Q: What does r²SCAN give for an In atom (bonded to 5 O; 3.76 Å from the defect) at an O vacancy holding one H (charge -1; as H on metal; the missing O was bonded to 2 In and 1 Ga; nearest metals Ga at 1.9 Å, In at 2.0 Å, In at 3.1 Å, Zn at 3.1 Å and In at 3.8 Å) in low-density amorphous structure of InGaZnO4 at 4.75 grams per cubic centimetre (remark: not checked against measurements; a learned potential made the glass; it may ionize in a larger cell; metals trap two of the electrons, and in HSE06 such forms are almost never as stable as charge +1; without the cell's charged background, about 0.2 eV higher per unit of positive charge; with the core hole its sign may differ)?
A: The In 1s binding energy shift without final-state effects, relative to the In average in the defect-free film is 0.06 eV and the In 1s binding energy shift in the initial-state approximation, relative to the same atom without the defect is 0.14 eV.